Calculated properties

compound, system, method, remark, result
unsupported (111) nanosheet of 5 cation layers taken from the cubic P-43m polymorph of HfO2, "O → 2 F substitution, 2 per 44 Å² on each side", r²SCAN+rVV10, "not checked against measurements; the film left that phase as it relaxed, and what it became depends on the search", "excess energy per surface area (mean of both faces, relative to the crystal and free HF and H2O at 0 K) -0.265 J/m²; energy relative to the bulk monoclinic (P21/c) phase and free HF and H2O at 0 K 78.7 meV per cation; magnitude of the difference between its faces' vacuum levels 0.00 eV"
"substrate-free Hf0.5Zr0.5O2 film with a thickness of 6 cation layers, cut parallel to the (011) plane of the polar Pca21 crystal", "[001] polar axis, Hf and Zr on alternating atomic planes, pristine surfaces", PBEsol on r²SCAN+rVV10 geometries, not checked against measurements; includes the effect of the field from its faces' net charge; it may have no barrier to the lower form; only metastable, "excess energy per surface area (mean of both faces, relative to the crystal) 1.751 J/m²; energy relative to the bulk monoclinic (P21/c) phase 737.8 meV per cation"